With LAK on r2SCAN geometries, we obtain for an O atom (bonded to 1 Ga and 2 Zn; 3.70 Å from the defect) at an O vacancy (charge 0; the missing O was bonded to 1 In and 2 Ga; nearest metals Ga at 1.5 Å, In at 1.9 Å, Ga at 2.7 Å, Zn at 3.2 Å and Zn at 3.3 Å) in low-density a-InGaZnO4 model with ρ = 4.75 g·cm⁻³ (remark: such values missed their lab check; a learned potential made the glass) a ¹⁷O quadrupole coupling C_Q (eQV_zz/h) of 4.52 MHz.